formula & system & functional & remark & mean energy of the Ge p level in the valence band (above the valence band edge) [eV] & bottom of the Ge p level in the valence band (above the valence band edge) [eV] & top of the Ge p level in the valence band (above the valence band edge) [eV] & filling of the Ge p level in the valence band [%] & share on Ge of the Ge p level in the valence band [%] \\
\hline
cubic SiC (3C, F-43m) doped with 7.6×10²⁰ cm⁻³ Ge (1.56% of the C sites) & neutral dopants on a regular lattice, r2SCAN cell of the dopant-free crystal, SOC off & HSE06 on r²SCAN geometries & not checked against measurements; the valence band edge is ill-defined & -0.19 & -0.22 & -0.17 & 100 & 31 \\